Simulation summary

According to r2SCAN, K2SrGeO4 [I-4] has a m*_DOS (electrons) of 0.44 m₀, a 300 K effective density of conduction-band states NC of 7.3e+18 cm⁻³, a splitting between the lowest and second-lowest conduction bands of 3.23 eV, an effective mass of holes of 9.9 m₀, a hole density-of-states effective mass of 19 m₀ and a valence band effective density of states Nv at room temperature of 2.1e+21 cm⁻³.
At the r2SCAN+rVV10 level, U2H2Br3Cl [P3m1] shows a m*_DOS (electrons) of 3.1 m₀, a 300 K effective density of conduction-band states NC of 1.4e+20 cm⁻³, an E(next same-spin CB) − E(lowest CB) of 0.00 eV, an exchange splitting between the conduction band minima of the two spin channels of 0.04 eV, an effective mass of holes of 12 m₀ and a hole density-of-states effective mass of 12 m₀.